Relaxed structures from a DFT study of the gas-phase ligand exchange NbF5 + SiCl(CH3)3 → NbClF4 + SiF(CH3)3

They can include metastable forms and fragments. Learned potentials proposed many of the starting structures.

The products' complex (3 C, 1 Cl, 5 F, 9 H, 1 Nb and 1 Si atoms, singlet), relaxed in ωB97X-D3(BJ):
20
pbc="F F F"
Nb 0.229 -2.358 1.432
F 0.203 -3.493 2.859
F 0.482 -3.569 0.049
F 0.178 -0.956 -0.329
F -1.598 -2.369 1.048
F -0.068 -0.727 2.314
C 0.025 0.858 -2.42
H -0.123 1.91 -2.714
H -0.751 0.254 -2.915
H 1.008 0.536 -2.795
Si -0.074 0.693 -0.578
C 1.304 1.542 0.313
H 1.235 2.631 0.158
H 1.258 1.341 1.393
H 2.283 1.204 -0.061
C -1.758 1.035 0.102
H -2.037 2.083 -0.096
H -1.786 0.867 1.188
H -2.511 0.386 -0.369
Cl 2.499 -1.87 1.419

The reactants' complex (3 C, 1 Cl, 5 F, 9 H, 1 Nb and 1 Si atoms, singlet), relaxed in ωB97X-D3(BJ):
20
pbc="F F F"
Nb -2.864 -0.779 0.383
F -2.888 -0.061 2.103
F -2.949 -2.486 1.119
F -2.161 0.86 -0.212
F -4.625 -0.533 -0.052
F -2.27 -1.523 -1.227
C 0.794 1.794 0.779
H -0.24 2.144 0.653
H 1.027 1.758 1.854
H 1.471 2.524 0.305
Si 1.031 0.133 -0.003
C 0.569 0.046 -1.792
H -0.431 0.462 -1.971
H 0.583 -0.994 -2.152
H 1.301 0.626 -2.378
C 2.711 -0.582 0.335
H 3.482 0.042 -0.146
H 2.797 -1.603 -0.067
H 2.922 -0.613 1.415
Cl -0.261 -1.213 1.052
